Simulation summary

MACE-MPA-0 (machine-learned potential) run on W5Nb2Ta3 (P2/m, monoclinic) finished: formation energy = -0.06 eV/atom
DFT (PBEsol) run on SnCs2Br4I2 (I4/mmm, tetragonal) finished: formation energy = -1.31 eV/atom
WC run on Fe2Mg (P63/mmc, hexagonal) (remark: doubtful: it includes the strain energy of another functional's geometry) finished: formation energy = 0.14 eV/atom
DFT (PBEsol) run on Ba2Sr3Pd (Immm) finished: formation energy = -0.20 eV/atom
DFT (PBEsol) run on Mo2TiSi6 (C222, orthorhombic) finished: formation energy = -0.61 eV/atom
SevenNet-l3i5 (machine-learned potential) run on Pt5V4Ti (P4/mmm, tetragonal) finished: formation energy = -0.63 eV/atom
N12 run on AlIn2 (Fddd, orthorhombic) (remark: doubtful: it includes the strain energy of another functional's geometry) finished: formation energy = 0.08 eV/atom
DFT (r2SCAN) run on SnMg4SeS2Te2 (Pm, monoclinic) finished: formation energy = -1.07 eV/atom